In experiments on undoped InAgO2 (R-3m), the band gap is 2.0 eV. With DFT (PBEsol), we obtain for a substitutional Pb impurity at the Ag site in 3R-InAgO2 (site fraction 1/7) a theoretical widest DOS gap near the Fermi level EF of 0.987 eV and a theoretical energy of the lowest unoccupied state relative to the highest occupied state of 0.000 eV.
With DFT (PBE), we obtain for a neutral missing Ga atom (site 2 of 2) in AlGa2Sc3N6 (space group Cm) (36-atom simulation cell, with respect to the elemental phases) (remark: doubtful) an E_f of 6.5 eV.